We ran rSCAN on a two-dimensional (2D) nanosheet of ordered Cd0.5Zn0.5Cl2 and found that its E_vac − E_VBM is 8.34 eV.
When a two-dimensional (2D) nanosheet of BiSbS3 is calculated with PBE+D3 (remark: doubtful), the E_vac − E_VBM is 6.08 eV.
We ran GGA-PBEsol on a sheet of BiSbTe3 and found that its E_vac − E_VBM is 5.10 eV.
When a two-dimensional (2D) nanosheet of TiMo3S6Se2 (ε_biax = +2% in plane) is calculated with GGA-PBE (remark: doubtful), the E_vac − E_VBM is 5.86 eV.